Calculated properties

crystal	symmetry	functional	result
Zr-Ni-In compound ZrNi9In2	No. 166	DFT (r2SCAN)	Zr 4d projected DOS at the Fermi level (states/eV per Zr atom) 0.49; Ni 3d projected DOS at the Fermi level (states/eV per Ni atom) 0.81; In 5s projected DOS at the Fermi level (states/eV per In atom) 0.14; In 5p projected DOS at the Fermi level (states/eV per In atom) 0.26
AsGaLa4Se2	No. 10	r2SCAN+rVV10	Se 4p projected DOS at the Fermi level (states/eV per Se atom) 0.044
LaOPRh	No. 129	DFT (r2SCAN)	La 5d projected DOS at the Fermi level (states/eV per La atom) 0.13; La 4f projected DOS at the Fermi level (states/eV per La atom) 0.041; Rh 4d projected DOS at the Fermi level (states/eV per Rh atom) 0.60; P 3p projected DOS at the Fermi level (states/eV per P atom) 0.36; O 2p projected DOS at the Fermi level (states/eV per O atom) 0.026
Mo3Zn3C	Fd-3m	DFT (r2SCAN)	Mo 4d projected DOS at the Fermi level (states/eV per Mo atom) 0.22; Zn 3d projected DOS at the Fermi level (states/eV per Zn atom) 0.005; C 2p projected DOS at the Fermi level (states/eV per C atom) 0.028
Co-Ni-Rh compound CoNi6Rh2	No. 12	DFT (r2SCAN)	Co 3d projected DOS at the Fermi level (states/eV per Co atom) 1.00; Ni 3d projected DOS at the Fermi level (states/eV per Ni atom) 0.99; Rh 4d projected DOS at the Fermi level (states/eV per Rh atom) 1.00
HfZrCSb	P-3m1	DFT (r2SCAN)	Hf 5d projected DOS at the Fermi level (states/eV per Hf atom) 0.51; Zr 4d projected DOS at the Fermi level (states/eV per Zr atom) 0.57; C 2p projected DOS at the Fermi level (states/eV per C atom) 0.094; Sb 5s projected DOS at the Fermi level (states/eV per Sb atom) 0.024; Sb 5p projected DOS at the Fermi level (states/eV per Sb atom) 0.57
CHf3P2	No. 164	DFT (r2SCAN)	Hf 5d projected DOS at the Fermi level (states/eV per Hf atom) 0.43; C 2p projected DOS at the Fermi level (states/eV per C atom) 0.13; P 3p projected DOS at the Fermi level (states/eV per P atom) 0.12
calcium iron cobalt arsenide CaFeCoAs2	No. 119	DFT (r2SCAN)	Ca 3d projected DOS at the Fermi level (states/eV per Ca atom) 0.24; Fe 3d projected DOS at the Fermi level (states/eV per Fe atom) 0.77; Co 3d projected DOS at the Fermi level (states/eV per Co atom) 0.74; As 4s projected DOS at the Fermi level (states/eV per As atom) 0.020; As 4p projected DOS at the Fermi level (states/eV per As atom) 0.22
alpha-Gd	-	DFT (r2SCAN)	Gd 5d projected DOS at the Fermi level (states/eV per Gd atom) 0.47; Gd 4f projected DOS at the Fermi level (states/eV per Gd atom) 0.013
Mg-Ti-Pt compound Mg3TiPt2	No. 227	DFT (r2SCAN)	Ti 3d projected DOS at the Fermi level (states/eV per Ti atom) 1.20; Pt 5d projected DOS at the Fermi level (states/eV per Pt atom) 0.20
NiIr5Zn6	Cmmm	DFT (r2SCAN)	Ni 3d projected DOS at the Fermi level (states/eV per Ni atom) 0.58; Ir 5d projected DOS at the Fermi level (states/eV per Ir atom) 0.87; Zn 3d projected DOS at the Fermi level (states/eV per Zn atom) 0.030
Ta-Nb-Ru compound TaNb2Ru3	No. 51	DFT (r2SCAN)	Ta 5d projected DOS at the Fermi level (states/eV per Ta atom) 0.14; Nb 4d projected DOS at the Fermi level (states/eV per Nb atom) 0.45; Ru 4d projected DOS at the Fermi level (states/eV per Ru atom) 0.22
calcium rhodium arsenide CaRhAs	No. 109	DFT (r2SCAN)	Ca 3d projected DOS at the Fermi level (states/eV per Ca atom) 0.23; Rh 4d projected DOS at the Fermi level (states/eV per Rh atom) 0.73; As 4s projected DOS at the Fermi level (states/eV per As atom) 0.025; As 4p projected DOS at the Fermi level (states/eV per As atom) 0.47
hafnium manganese germanide Hf2Mn3Ge	No. 166	DFT (r2SCAN)	Hf 5d projected DOS at the Fermi level (states/eV per Hf atom) 0.73; Mn 3d projected DOS at the Fermi level (states/eV per Mn atom) 0.70; Ge 4s projected DOS at the Fermi level (states/eV per Ge atom) 0.013; Ge 4p projected DOS at the Fermi level (states/eV per Ge atom) 0.15
Fe-Co compound Fe4Co	No. 87	DFT (r2SCAN)	Fe 3d projected DOS at the Fermi level (states/eV per Fe atom) 0.44; Co 3d projected DOS at the Fermi level (states/eV per Co atom) 0.17
Ti4AgC3	P63/mmc	DFT (r2SCAN)	Ti 3d projected DOS at the Fermi level (states/eV per Ti atom) 0.69; Ag 4d projected DOS at the Fermi level (states/eV per Ag atom) 0.058; C 2p projected DOS at the Fermi level (states/eV per C atom) 0.068
Ti-Co-Al compound Ti11Co4Al9	No. 65	DFT (r2SCAN)	Ti 3d projected DOS at the Fermi level (states/eV per Ti atom) 0.74; Co 3d projected DOS at the Fermi level (states/eV per Co atom) 0.30; Al 3p projected DOS at the Fermi level (states/eV per Al atom) 0.12
Y-Ir-Bi compound YIrBi	No. 189	DFT (r2SCAN)	Y 4d projected DOS at the Fermi level (states/eV per Y atom) 0.37; Ir 5d projected DOS at the Fermi level (states/eV per Ir atom) 0.63; Bi 6s projected DOS at the Fermi level (states/eV per Bi atom) 0.090; Bi 6p projected DOS at the Fermi level (states/eV per Bi atom) 0.27
Ca-Hf-Cu compound CaHfCu2	No. 123	DFT (r2SCAN)	Ca 3d projected DOS at the Fermi level (states/eV per Ca atom) 0.60; Hf 5d projected DOS at the Fermi level (states/eV per Hf atom) 0.97; Cu 3d projected DOS at the Fermi level (states/eV per Cu atom) 0.11
Mg-Ag-Ga compound MgAg5Ga2	No. 139	DFT (r2SCAN)	Ag 4d projected DOS at the Fermi level (states/eV per Ag atom) 0.055; Ga 4s projected DOS at the Fermi level (states/eV per Ga atom) 0.13; Ga 4p projected DOS at the Fermi level (states/eV per Ga atom) 0.57
protactinium neptunium oxide PaNp2O6	No. 71	r2SCAN+U	Pa 6d projected DOS at the Fermi level (states/eV per Pa atom) 0.016; Pa 5f projected DOS at the Fermi level (states/eV per Pa atom) 0.13; Np 6d projected DOS at the Fermi level (states/eV per Np atom) 0.021; Np 5f projected DOS at the Fermi level (states/eV per Np atom) 1.04; O 2p projected DOS at the Fermi level (states/eV per O atom) 0.026
Hf-Zr compound HfZr5	No. 65	DFT (r2SCAN)	Hf 5d projected DOS at the Fermi level (states/eV per Hf atom) 1.08; Zr 4d projected DOS at the Fermi level (states/eV per Zr atom) 1.24
Pt-Zn compound Pt3Zn2	No. 123	DFT (r2SCAN)	Pt 5d projected DOS at the Fermi level (states/eV per Pt atom) 0.47; Zn 3d projected DOS at the Fermi level (states/eV per Zn atom) 0.009
lanthanum cobalt ruthenium oxide LaCoRuO6	No. 149	r2SCAN+U	La 5d projected DOS at the Fermi level (states/eV per La atom) 0.071; La 4f projected DOS at the Fermi level (states/eV per La atom) 0.042; Co 3d projected DOS at the Fermi level (states/eV per Co atom) 0.44; Ru 4d projected DOS at the Fermi level (states/eV per Ru atom) 1.14; O 2p projected DOS at the Fermi level (states/eV per O atom) 0.32
chromium vanadium telluride CrVTe4	No. 12	r2SCAN+rVV10	Cr 3d projected DOS at the Fermi level (states/eV per Cr atom) 0.26; V 3d projected DOS at the Fermi level (states/eV per V atom) 0.78; Te 5s projected DOS at the Fermi level (states/eV per Te atom) 0.010; Te 5p projected DOS at the Fermi level (states/eV per Te atom) 0.34
AsCaSb	No. 63	r2SCAN+rVV10	Ca 3d projected DOS at the Fermi level (states/eV per Ca atom) 0.17; Sb 5s projected DOS at the Fermi level (states/eV per Sb atom) 0.045; Sb 5p projected DOS at the Fermi level (states/eV per Sb atom) 0.37; As 4s projected DOS at the Fermi level (states/eV per As atom) 0.026; As 4p projected DOS at the Fermi level (states/eV per As atom) 0.30
barium nickel silicide BaNi2Si2	No. 139	DFT (r2SCAN)	Ba 5d projected DOS at the Fermi level (states/eV per Ba atom) 0.31; Ni 3d projected DOS at the Fermi level (states/eV per Ni atom) 0.46; Si 3p projected DOS at the Fermi level (states/eV per Si atom) 0.42
La3NSb	No. 194	r2SCAN+rVV10	La 5d projected DOS at the Fermi level (states/eV per La atom) 0.78; La 4f projected DOS at the Fermi level (states/eV per La atom) 0.094; Sb 5s projected DOS at the Fermi level (states/eV per Sb atom) 0.010; Sb 5p projected DOS at the Fermi level (states/eV per Sb atom) 0.10; N 2p projected DOS at the Fermi level (states/eV per N atom) 0.077
actinium gold aluminum germanide Ac2Au3Al4Ge	No. 115	DFT (r2SCAN)	Ac 6d projected DOS at the Fermi level (states/eV per Ac atom) 0.59; Ac 5f projected DOS at the Fermi level (states/eV per Ac atom) 0.098; Au 5d projected DOS at the Fermi level (states/eV per Au atom) 0.074; Al 3p projected DOS at the Fermi level (states/eV per Al atom) 0.31; Ge 4s projected DOS at the Fermi level (states/eV per Ge atom) 0.047; Ge 4p projected DOS at the Fermi level (states/eV per Ge atom) 0.22
La-Pd-Au-Zn compound LaPdAu2Zn2	No. 65	DFT (r2SCAN)	La 5d projected DOS at the Fermi level (states/eV per La atom) 1.12; La 4f projected DOS at the Fermi level (states/eV per La atom) 0.10; Pd 4d projected DOS at the Fermi level (states/eV per Pd atom) 0.31; Au 5d projected DOS at the Fermi level (states/eV per Au atom) 0.094; Zn 3d projected DOS at the Fermi level (states/eV per Zn atom) 0.011
CeInOSe2	No. 129	DFT (r2SCAN)	Ce 5d projected DOS at the Fermi level (states/eV per Ce atom) 0.053; Ce 4f projected DOS at the Fermi level (states/eV per Ce atom) 2.36; In 5s projected DOS at the Fermi level (states/eV per In atom) 0.25; In 5p projected DOS at the Fermi level (states/eV per In atom) 0.039; O 2p projected DOS at the Fermi level (states/eV per O atom) 0.064; Se 4p projected DOS at the Fermi level (states/eV per Se atom) 0.15
vanadium antimonide V5Sb	No. 65	DFT (r2SCAN)	V 3d projected DOS at the Fermi level (states/eV per V atom) 0.79; Sb 5s projected DOS at the Fermi level (states/eV per Sb atom) 0.016; Sb 5p projected DOS at the Fermi level (states/eV per Sb atom) 0.064